Calculations on a monoclinic ZnAs2 (100)/tetragonal BaWO4 (001) junction with r2SCAN+rVV10 yield a work of separation of 0.50 J/m², a shortest distance across of 2.13 Å and an interface dipole of 1.13 eV.
With r2SCAN+rVV10, we obtain for R-3m PtTe(0001) on Fd-3m LiZn(111) a work of separation of 0.91 J/m², a shortest distance across of 2.53 Å and a contact potential of 1.66 eV.
With r2SCAN+rVV10, we obtain for an α-NaFeO2-type KBiS2 (11-20)/hexagonal MgTe (10-10) junction a work of separation of 0.50 J/m², a shortest distance across of 2.45 Å and an interface dipole of -1.42 eV.
With r2SCAN+rVV10, we obtain for a trigonal SnS2 (0001)/tetragonal Zr3GeO8 (101) junction a work of separation of 0.45 J/m², a shortest distance across of 2.85 Å and an interface dipole of -0.22 eV.
Calculations on a tetragonal TiAl (101)/hexagonal Ru (0001) junction with r2SCAN+rVV10 yield a work of separation of 5.02 J/m², a shortest distance across of 2.36 Å and a contact potential of -0.72 eV.
With r2SCAN+rVV10, we obtain for an orthorhombic Ba2ZnAs2 (110)/enargite-type Cu3PSe4 (010) junction a work of separation of 0.70 J/m², a shortest distance across of 2.36 Å and an interface dipole of -2.06 eV.
With r2SCAN+rVV10, we obtain for a hexagonal InGaO3 (0001)/hexagonal BN (0001) junction a work of separation of 0.21 J/m², a shortest distance across of 2.84 Å and an interface dipole of -1.36 eV.
With r2SCAN+rVV10, we obtain for a cubic LaMg2 (100)/body-centered cubic Li (100) junction a work of separation of 1.25 J/m², a shortest distance across of 2.74 Å and a contact potential of 0.19 eV.
Calculations on CuAu(101) on Pb-ended PbTiO3(100) (tetragonal perovskite structure) with r2SCAN+rVV10 (remark: this method failed a lab check: a work of adhesion's change between two substrates) yield a work of separation of 0.73 J/m², a work of adhesion (at most twice the metal's surface energy) of 0.73 J/m² and a contact angle of 119 degrees.
Calculations on a monoclinic Ga2O3 (100)/cubic GaAs (110) junction with r2SCAN+rVV10 yield a work of separation of 0.34 J/m², a shortest distance across of 3.00 Å and an interface dipole of 0.52 eV.
Calculations on a B3 AlSb (110)/cubic La2Hf2O7 (110) junction with r2SCAN+rVV10 yield a work of separation of 0.81 J/m², a shortest distance across of 1.76 Å and an interface dipole of 1.38 eV.
Calculations on a monoclinic Gd3BiO3 (20-1)/rhombohedral KSmS2 (0001) junction with r2SCAN+rVV10 yield a work of separation of 0.19 J/m², a shortest distance across of 3.49 Å and an interface dipole of 1.26 eV.